Ni3 Sn1 in Pmmn, (001) surface plane, d_slab = 4.5 Å / DFT-r2SCAN / electronic density of states near the Fermi level (within about 0.2 eV): 1.296 states/eV per atom
Cu1 Ni2 Sn1 in P4/mmm, neutral antisite Cu on the Sn sublattice, 32-atom host supercell / DFT-r2SCAN / average nearest-neighbor outward relaxation at the defect site: -0.059 Å / displacement d_max of the most displaced host atom: 0.088 Å
ordered FrBr₀.₄I₀.₆ in C2/m / r2SCAN+D3(BJ)-ATM / enthalpy of formation: -1.97 eV per atom
Au3 Pd4 in Immm, (010) surface plane, d_slab = 9.9 Å / optB88-vdW / electron work function: 5.46 eV